{"formula": "Hf2V2SiGe", "sg": "Cmcm", "xc": "MACE-MPA-0 (machine-learned potential)", "polycrystalline shear wave velocity [km s⁻¹]": 2.629, "elastic Debye temperature θ_D [K]": 345.1}